With PBE, we obtain for Mg$_2$SiGeO$_6$ (space group R3) a conduction-band effective mass of 0.37 mₑ.

With PBE+D3, we obtain for a two-dimensional (2D) nanosheet of CdI2-type SnSe$_2$ (1 monolayer) an ionisation energy of 6.0 eV.

Calculations on a (0001) surface slab of SiO$_2$ (~7 Å thick, outermost O replaced by Se) with LAK yield an ionisation energy of 6.8 eV.

Calculations on SnTiS4 (space group P-3m1) with HSEsol yield a calculated width of the largest electronic gap close to E$_F$ of 1.135 eV and a calculated E$_{LUMO}$ − E$_{HOMO}$ of 1.135 eV.

With r2SCAN, we obtain for the LiLaBi$_2$(100) surface (space group P4/nmm) (9.1 Å slab) (remark: doubtful: it includes the strain energy of another functional's geometry) a surface formation energy of 0.9 J/m^2.

When Pt (Fm-3m) is measured, the mean surface energy is 2.28 J/m² (polycrystal). With RPBE+SOC, we obtain for the Pt(110) surface (9.7 Å slab) (remark: doubtful: it includes the strain energy of another functional's geometry) a surface formation energy of 1.6 J/m^2.

Calculations on a phosphorus substitutional on sulfur in BiSbSTe$_2$ (space group R3m) (1/7 substitution) with PBE+D3(BJ) yield a lattice parameter a of 4.175 Å, a c-axis lattice parameter of 29.04 Å, an avg. dopant–NN distance (6 neighbors) of 2.878 Å and a per-atom volume change ΔV/V$_0$ of -0.762 %.

Calculations on the Ti$_2$HgSn(110) surface (space group Pmmm) (7.3 Å slab) with PBEsol yield an average distance from each atom to its closest neighbor of 2.843 Å, a geometric slab thickness excluding atomic radii of 5.476 Å and a smallest interatomic separation of 2.781 Å.

With PBE+D3(BJ), we obtain for O1-NiO$_2$ a lattice parameter a of 2.814 Å and a c-axis lattice parameter of 4.428 Å.

Calculations on a two-dimensional (2D) nanosheet of Ge$_3$H (bromine replacing the outermost hydrogen) with HSE06 yield an electron affinity of 4.9 eV.

Calculations on Na$_2$AgIn$_3$S$_6$ (space group C2/m) with B3LYP (remark: doubtful: it includes the strain energy of another functional's geometry) yield a mixing enthalpy with respect to R$\bar{3}$m NaInS$_2$ and R$\bar{3}$m AgInS$_2$ of -9.054 meV per atom.

Calculations on the FePt$_2$Hg(110) surface (space group P4/mmm) (6.1 Å slab) with r2SCAN (remark: doubtful: differences from other cells or methods may come from unequal k-meshes, smearings or other settings) yield a highest spin magnetic moment among all atomic sites of 3.505 μ_B.

Calculations on TaVN$_2$ (space group P$\bar{6}$m2) with r2SCAN yield a calculated E$_{gap}$ of 0.0 eV.

Calculations on a two-dimensional (2D) nanosheet of InTe (space group P6$_3$/mmc) (2 monolayers) with LDA yield an ionisation energy of 5.3 eV.

With PBE, we obtain for TiMoC (space group P3m1) an electronic density of states near the Fermi level (within about 0.2 eV) of 0.627 states/eV per atom, an average Fermi velocity of 2.003 10⁵ m/s, an elastic stiffness c11 of 396.2 GPa, an elastic stiffness c12 of 148.3 GPa, an elastic stiffness c13 of 113.3 GPa and an elastic stiffness c33 of 394.7 GPa.

Calculations on a titanium substitutional on zirconium in ZrSiS (space group P4/nmm) (1-in-8 doping, with -2.4% equibiaxial strain parallel to (001)) with PBEsol yield a lattice parameter a of 3.438 Å, a c-axis lattice parameter of 8.112 Å, an avg. dopant–NN distance (9 neighbors) of 2.656 Å and a per-atom volume change ΔV/V$_0$ of -0.860 %.

With PBE, we obtain for a (001) film of Ag (about 10 Å thick) an electronic density of states near the Fermi level (within about 0.2 eV) of 0.263 states/eV per atom.

With LDA, we obtain for HgBrI (space group P$\bar{4}$m2) (remark: doubtful: it includes the strain energy of another functional's geometry) an enthalpy of formation of -0.7 eV per atom.

With PBEsol, we obtain for the neutral bromine vacancy (next to 1 Li) in Cs$_4$LiFeBr$_8$ (space group P4/mmm) (relative to the pure elements, supercell of 28 atoms) a formation energy E$_f$ of 0.2 eV.

With PBEsol, we obtain for the ordered Cd$_{0.2}$Hg$_{0.8}$S(100) surface (space group Imm2) (8.3 Å slab) an ionisation energy of 5.6 eV.

With PBEsol, we obtain for the Ni$_2$Ga$_3$(0001) surface (space group P$\bar{3}$m1) (14.8 Å slab) (remark: doubtful: it includes the strain energy of another functional's geometry) a surface formation energy of 1.6 J/m^2.

With SevenNet-l3i5+D3(BJ) (machine-learned potential), we obtain for a neutral Li interstitial in InAs (space group P3m1) (36-atom cell, from the pure elements) a formation energy E$_f$ of -0.6 eV.

Calculations on W$_2$Mo$_2$Se$_7$Te (space group Pm) with LDA (remark: doubtful: it includes the strain energy of another functional's geometry) yield an enthalpy of formation of -0.6 eV per atom.

Calculations on a two-dimensional (2D) nanosheet of In$_2$NCl (space group Pmn2$_1$) (2 monolayers) with HSE06@PBE yield an ionisation energy of 6.3 eV.

Calculations on a two-dimensional (2D) nanosheet of CdI$_2$ (biaxially strained in-plane by +2.25%) with PBEsol yield an ionisation energy of 6.4 eV.

Calculations on the (100) surface of PtHgPb4 (space group I422) (15.1 Å film) with PBE yield an average distance from each atom to its closest neighbor of 2.953 Å, a geometric slab thickness excluding atomic radii of 13.23 Å and a smallest interatomic separation of 2.853 Å.

Calculations on CdP$_2$ (space group I4$_1$22) with r2SCAN yield an elastic stiffness c44 of 41.38 GPa and a Poisson's ratio (Voigt–Reuss–Hill average) of 0.271.

With PET-OMAD-S (machine-learned potential), we obtain for Y$_2$Sc$_3$InN$_6$ (space group Cm) a G$_{VRH}$ of 116.4 GPa, an aggregate Young's modulus Y (VRH) of 286.4 GPa, a Poisson's ratio (Voigt–Reuss–Hill average) of 0.230, a polycrystalline longitudinal sound velocity of 7.646 km/s, a transverse elastic wave velocity in the polycrystal of 4.527 km/s and an elastic Debye temperature θ$_D$ of 644.0 K.

With LDA, we obtain for the (001) surface of Cu2Al3 (space group Immm) (20.8 Å film) an electronic density of states near the Fermi level (within about 0.2 eV) of 0.305 states/eV per atom.

Calculations on a tantalum substitutional on niobium in NbWS$_4$ (space group P$\bar{6}$m2) (1/4 substitution) with LDA yield an electronic density of states near the Fermi level (within about 0.4 eV) of 0.353 states/eV per atom.

Calculations on Fe2CoNi (space group Cm) with SevenNet-0 (machine-learned potential) yield a softest optical mode frequency at q = 0 (negative if unstable) of 92.81 cm⁻¹.

Calculations on ilmenite-type MgSnO$_3$ (space group R$\bar{3}$) with r2SCAN yield an enthalpy of formation of -2.4 eV per atom.